Simulation summary

Calculations on a neutral N-on-P antisite defect in Ga$_{2}$Al$_{2}$N$_{3}$P (P3m1) (32-atom host supercell, chemical potentials taken from the elemental phases) with PET-MAD-S 1.6 (machine-learned potential) yield a formation energy E$_{f}$ of -2.32 eV.

With GGA-PBE, we obtain for a neutral In-on-Sc antisite defect in InScO$_{3}$ (P6$_{3}$/mmc) (30-atom host supercell, chemical potentials taken from the elemental phases) a formation energy E$_{f}$ of 4.98 eV.

Calculations on a neutral vacant P site (next to 3 Ga and 1 In) in InGaP$_{2}$ (P3m1) (36-atom host supercell, chemical potentials taken from the elemental phases) with PBE+D3 (remark: doubtful: it includes the strain energy of another functional's geometry) yield a formation energy E$_{f}$ of 2.59 eV.

With GGA-PBEsol, we obtain for a neutral vacant Zn site in LiRuZn$_{2}$ (Fm$\bar{3}$m) (32-atom host supercell, chemical potentials taken from the elemental phases) (remark: doubtful: it includes the strain energy of another functional's geometry) a formation energy E$_{f}$ of 2.58 eV.

With GGA-PBEsol, we obtain for a neutral vacant Al site in B20 AlPt (in the platinum-rich limit, using a cell of 32 atoms) a formation energy E$_{f}$ of 1.16 eV.

With PET-OMat-S (machine-learned potential), we obtain for a neutral vacant W site in WMoSTe$_{3}$ (P$\bar{3}$m1) (36-atom host supercell, chemical potentials taken from the elemental phases) (remark: doubtful: it includes the strain energy of another functional's geometry) a formation energy E$_{f}$ of 1.94 eV.

Calculations on a neutral Fe vacancy in Fe2Ni (I4/mmm) (under -0.5% of biaxial strain in the (001) plane, 27-atom cell, Fe-rich) with PET-OMat-S (machine-learned potential) yield a formation energy E$_{f}$ of 1.59 eV.

With GGA-PBE, we obtain for a neutral Zn-on-Mg antisite defect in Mg$_{2}$ZnO$_{3}$ (P$\bar{3}$m1) (24-atom host supercell, chemical potentials taken from the elemental phases) (remark: doubtful: it includes the strain energy of another functional's geometry) a formation energy E$_{f}$ of 2.91 eV.

With r²SCAN, we obtain for a neutral N vacancy (site 5 of 8) in Hf2ZrSn3N8 (P1) (28-atom cell, from the pure elements) (remark: doubtful: it includes the strain energy of another functional's geometry) a formation energy E$_{f}$ of 1.56 eV.

With GGA-PBE, we obtain for a neutral Zn vacancy (next to 1 Se and 3 Te) in Zn2SeTe (P3m1) (36-atom cell, from the pure elements) (remark: doubtful) a formation energy E$_{f}$ of 2.05 eV.

With vdW-DF-C09, we obtain for a neutral vacant S site (site 2 of 4) in TaNbW$_{2}$S$_{8}$ (Imm2) (24-atom host supercell, chemical potentials taken from the elemental phases) (remark: doubtful: it includes the strain energy of another functional's geometry) a formation energy E$_{f}$ of 3.26 eV.

Calculations on a neutral vacant Cd site (site 2 of 3) in Cd$_{3}$Al$_{2}$SnO$_{8}$ (Cm) (28-atom host supercell, chemical potentials taken from the elemental phases) with r²SCAN (remark: doubtful: it includes the strain energy of another functional's geometry) yield a formation energy E$_{f}$ of 5.91 eV.

Calculations on a neutral vacant W site in TiW (Pm$\bar{3}$m) (in the tungsten-rich limit, using a cell of 32 atoms) with GGA-PBE yield a formation energy E$_{f}$ of 1.60 eV.

With SCAN, we obtain for a neutral vacant Sb site (site 2 of 4) in a sheet of Ge$_{2}$Sb$_{4}$Se$_{3}$Te$_{5}$ (28-atom host supercell, chemical potentials taken from the elemental phases) (remark: doubtful: it includes the strain energy of another functional's geometry) a formation energy E$_{f}$ of 0.84 eV.

With GGA-PBE, we obtain for a neutral Al vacancy in RuAl2 (I4/mmm) (27-atom cell, Al-rich) (remark: doubtful) a formation energy E$_{f}$ of 2.65 eV.

With PET-OMat-S (machine-learned potential), we obtain for neutral interstitial Ta in TaW$_{2}$MoS$_{8}$ (P3m1) (36-atom host supercell, chemical potentials taken from the elemental phases) (remark: doubtful: it includes the strain energy of another functional's geometry) a formation energy E$_{f}$ of 2.25 eV.